Computed values

formula; space group; functional; remark; formation energy from the elements [eV/atom]; experiment
Au2AgIn2; No. 59; HSE06; doubtful: it includes the strain energy of another functional's geometry; -0.17; -
HfSbS4; No. 12; rev-vdW-DF2; doubtful: it includes the strain energy of another functional's geometry; -0.97; -
ordered In0.8Al0.2P0.6Sb0.4; No. 119; HSE06; -; -0.28; -
Sr4PbSe5; No. 87; r2SCAN; -; -2.04; -
Ba3TaTi2O9; No. 164; PBEsol; -; -3.19; -
Pb3CdTe4; Cmmm; PET-OMAD-S (machine-learned potential); -; -0.34; -
beta-WB; Cmcm; r²SCAN+rVV10; -; -0.38; WB (α, tetragonal Bg α-MoB-type, I41/amd): formation enthalpy = -63 kJ/mol (298 K)
LaZnAs2; No. 129; rev-vdW-DF2; doubtful: it includes the strain energy of another functional's geometry; -0.78; -
Y3Co2; P-3m1; PBEsol; -; -0.08; -
Fe3In2Si3; No. 2; LDA; doubtful: it includes the strain energy of another functional's geometry; -0.26; -
Sc6Ir3RhSn2; I4mm; SevenNet-0 (machine-learned potential); -; -0.94; -
Ti4NiZn; P4/mmm; r2SCAN; -; -0.25; -
Cs2OsO2Cl4; No. 139; MACE-MPA-0 (machine-learned potential); -; -1.49; -
HgZn2Te3; Cc; PBEsol; -; -0.31; -
Sb6SeTe8; C2/m; PET-OMat-S+D3(BJ) (machine-learned potential); -; -0.15; -
YScSe2; No. 164; r2SCAN; -; -1.89; -
Zr2Sn; No. 140; HSE06; doubtful: it includes the strain energy of another functional's geometry; -0.54; -
Hf6CuTe2; No. 189; vdW-DF2; doubtful: it includes the strain energy of another functional's geometry; -0.10; -
ordered Mg0.5Cd1.5TaPd9; No. 107; r²SCAN+D3(BJ)-ATM; doubtful: it includes the strain energy of another functional's geometry; -0.43; -
Nb3VRh4In2; No. 38; HSE06; -; -0.51; -
Ti2NbCo; P4/mmm; PBEsol; -; -0.19; -
MnCo5Ga2; No. 139; r2SCAN; -; -0.16; -
YScPt2; Fm-3m; HSE06; doubtful: it includes the strain energy of another functional's geometry; -1.32; -
SrSn2O3; No. 63; SCAN; -; -2.02; -